(In, Y)-codoped w-AlN with In on 12.5% and Y on 12.5% of cation sites, stress-free, one quasi-random Al36In6Y6N48 cell, single domain by DFT (LDA) (remark: not checked against measurements) → elastic constant C11 307 GPa, elastic constant C12 137 GPa, elastic constant C13 120 GPa, elastic constant C33 284 GPa, elastic constant C44 86 GPa